{"compound": "ZnAl7", "space_group": "Fm-3m", "system": "compare: elements", "method": "BEEF-vdW", "formation energy in BEEF-vdW [eV per atom]": 0.020, "spread of the formation energy over BEEF-vdW's ensemble [eV per atom]": 0.005}